Simulation summary

We ran r²SCAN on Sr3(BO3)2 (Pnnm) and found that its modulus of rigidity is 34 GPa and its E is 91 GPa. When Bi2In2Te5 (P-3m1) is calculated with r²SCAN+rVV10, for the best-conducting or the mean polarisation (remark: above a zero of ε1 at 0.31 eV that is too damped to count), the lowest plasmon excitation energy (polarization-averaged or polarized along the best-conducting direction) is 15.31 eV.